DFT results

A Sn atom (in C6H18N3Sn; bonded to 3 N, and to Ti of the surface) of reacted Sn(NMe2)4 (split into C6H18N3Sn (on Ti) and C2H6N (on Ti)) on clean TiN(100) (coverage = 0.86/nm2) was studied in PBEsol ΔSCF on r2SCAN+rVV10 geometries (remark: not checked against measurements; other products may be lower), where its core-level Sn 3d5/2 binding-energy shift (relative to Sn bonded to 4 N in gaseous Sn(NMe2)4, after adding the adsorbate-free surface's work function) equals -2.40 eV. A Sn atom (in a molecule with no bond to the surface; bonded to 4 N) of intact adsorbed Sn(NMe2)4 on a-SiO₂ (4.1 Si-CH₃/nm²) (coverage = 0.69/nm2) was studied in HSE06 ΔSCF on r2SCAN+rVV10 geometries (remark: not checked against measurements; one small patch, and a learned potential made the glass), where its core-level Sn 3d5/2 binding-energy shift (relative to Sn bonded to 4 N in gaseous Sn(NMe2)4) equals -0.59 eV.